First-principles data

When the (110) surface of TaReS2Te2 (Imm2) (15.3 Å film) is calculated with PBEsol, the density of states within about 0.2 eV of the Fermi level is 0.460 states/eV per atom.
When a (11-20) slab of hexagonal NiCu (No. 187) (thickness t = 8.6 Å) is calculated with optB86b-vdW, the density of states within about 0.2 eV of the Fermi level is 1.149 states/eV per atom, the spin polarisation near the Fermi level is -37.47 % and the largest spin moment on one atom is 0.348 μB.
When a (100) slab of tetragonal CeCu2Ge2 (No. 139) (thickness t = 4.2 Å) is calculated with r²SCAN, the density of states within about 0.2 eV of the Fermi level is 1.711 states/eV per atom, the spin polarisation near the Fermi level is 82.05 % and the largest spin moment on one atom is 0.824 μB.
When a (110) slab of L10 NiPt (No. 123) (thickness t = 9.5 Å) is calculated with PBEsol, the density of states within about 0.2 eV of the Fermi level is 1.609 states/eV per atom, the spin polarisation near the Fermi level is -49.28 % and the largest spin moment on one atom is 0.757 μB.
When a (11-20) slab of trigonal NiCo2Si6 (No. 164) (thickness t = 5.6 Å) is calculated with PBEsol, the density of states within about 0.2 eV of the Fermi level is 0.531 states/eV per atom.
We ran PBEsol on a (001) slab of orthorhombic CuNi3Sn2 (No. 71) (thickness t = 19.1 Å) and found that its density of states within about 0.2 eV of the Fermi level is 0.686 states/eV per atom.
We ran PBEsol on a (010) slab of orthorhombic Fe3Co2 (No. 69) (thickness t = 5.9 Å) (remark: doubtful) and found that its density of states within about 0.2 eV of the Fermi level is 1.040 states/eV per atom.
When Cu3Au-type Cu3Pt is calculated with PW91, the density of states within about 0.2 eV of the Fermi level is 0.443 states/eV per atom.
When a (010) slab of orthorhombic IrPtSi2 (No. 26) (thickness t = 12.0 Å) is calculated with optB88-vdW (remark: doubtful), the density of states within about 0.2 eV of the Fermi level is 0.196 states/eV per atom.
We ran PBE on a (100) slab of D023 zirconium trialuminide (thickness t = 6.0 Å) and found that its density of states within about 0.2 eV of the Fermi level is 0.718 states/eV per atom.
When a (010) slab of monoclinic Sn2Si2Ge3C (No. 8) (thickness t = 3.9 Å) is calculated with PBEsol (remark: doubtful), the density of states within about 0.2 eV of the Fermi level is 0.449 states/eV per atom.
When Hf3CN2 (Immm) is calculated with PBE, the density of states within about 0.2 eV of the Fermi level is 0.260 states/eV per atom.